Computed values

We ran HSE06 hybrid DFT on a Ge-on-Nb substitution (GeNb) in KNaLaNbO5 (space group P4/nmm, #129) (1 in 4) and found that its substitution energy is 6.5 eV.

When an Ag-on-Mg substitution (AgMg) (14-fold site) in BaMg6Sn2 (space group P4/mmm, #123) (1 in 24) is calculated with r2SCAN+SOC, the substitution energy is -0.2 eV.